First-principles data

## beta-ZrF4 (100), ligand transfer F* + Al(CH3)3 → CH3* + AlF(CH3)2, which hands CH3 to a top Zr atom (originally bonded to 6 F; already with 1 CH3 in place of as many F), 1.54 nm² cell
r2SCAN+rVV10 results
remark: the product has a lower form
length of the new C-Zr bond in the product: 2.21 Å